PuCl3, sheet; HSE06; largest local magnetic moment (spin contribution): 4.968 Bohr magnetons
LuCoGaO4 (Cm, No. 8); GGA-PBEsol; largest local magnetic moment (spin contribution): 2.314 Bohr magnetons
Mn2CoZn (F-43m, No. 216); PBEsol+SOC (remark: not the ground state); largest local magnetic moment (spin contribution): 3.234 Bohr magnetons; largest single-atom μ_orb (magnitude): 0.057 Bohr magnetons
TiSnVS6 (P-31c); r2SCAN+rVV10; largest local magnetic moment (spin contribution): 1.168 Bohr magnetons
CoI2, ultrathin sheet; r²SCAN; largest local magnetic moment (spin contribution): 2.509 Bohr magnetons; average DOS within approximately ±0.2 eV of the Fermi level: 2.288 states/eV per atom; spin polarization near E_F: -81.80 %
C4H14Br2CoN2O6 (P2_1/c, No. 14), in the unit cell of C4H14Cl2CoN2O6; r²SCAN; largest local magnetic moment (spin contribution): 2.622 Bohr magnetons
CoMnF6 (R-3, No. 148); r²SCAN; largest local magnetic moment (spin contribution): 2.914 Bohr magnetons
K2Pd2CoS4 (Fmmm, No. 69), AFM, alternating (001) planes; HSE06; largest local magnetic moment (spin contribution): 1.055 Bohr magnetons
Fe10MnCo (P-1); HISS; largest local magnetic moment (spin contribution): 3.936 Bohr magnetons
Y2CoWO6 (R-3, No. 148), moments aligned ferromagnetically; r2SCAN+rVV10; largest local magnetic moment (spin contribution): 2.012 Bohr magnetons
C6H14Cl4CoN2 (P2_1/c, No. 14); r2SCAN+rVV10; largest local magnetic moment (spin contribution): 2.535 Bohr magnetons
Pr2Zr2O5S2 (I4/mmm), at 10 GPa; HSE06; largest local magnetic moment (spin contribution): 1.899 Bohr magnetons